Calculated properties

crystal  system  theory  remark  stable charge from the valence band maximum to the conduction band minimum of InAs [e]
an As vacancy near the interface of Al2O3 on In-terminated InAs(001)  2.0 Å into the InAs from interface 1, the upper cation-terminated (001) face of InAs against Al2O3  DFT (r2SCAN)  one site in one model; shallow levels aren't counted; a nearby site is lower; a lower state of another sort isn't counted; includes a wider rearrangement of the stack; the defect moves or rebonds away from this site  1